First-principles data

Compound & System & Method & Remark & Segregation energy from a substitutional site in bulk Si (negative if bound) (most stable site) [eV] \\
\hline
As substituting for Si at the Σ3 (112)[1-10] symmetric tilt grain boundary in diamond-cubic Si & charge state +1, one solute atom per 1.45 nm² & DFT (r2SCAN) & not checked against measurements; no finite-size charge correction & -0.18 \\